At the r2SCAN+U level, CdNiO2 in R-3m shows a largest atom-resolved magnetic moment of 1.70 Bohr magnetons, a saturation magnetic polarisation J_s of 0.00 T and an energy advantage of parallel spin alignment over the best alternative arrangement of -5 meV per magnetic atom. According to r2SCAN+rVV10, MgRu2O6 in Pbcn has a largest atom-resolved magnetic moment of 1.24 Bohr magnetons, a saturation magnetic polarisation J_s of 0.00 T and an energy advantage of parallel spin alignment over the best alternative arrangement of -138 meV per magnetic atom.